formula & space group & system & method & V/N [Å^3/atom] \\
\hline
orthorhombic Mg$_3$HgO$_4$ & #65 & (100) in-plane biaxial strain of -0.75% & PET-OMAD-S (machine-learned potential) & 11 \\